Compound & System & Theory & Shortest interfacial O-Ir bond, adsorbate O to substrate Ir [Å] & Largest-magnitude change in O-O bond length on adsorption (signed) [Å] \\
\hline
adsorbed O2 on bare Ir(111) & undissociated, 0.98 molecules/nm² & r2SCAN+rVV10 & 1.96 & 0.184 \\